Calculated properties

BaNCSCl in P2₁/m by GLLB-SC => calculated energy gap 6.4 eV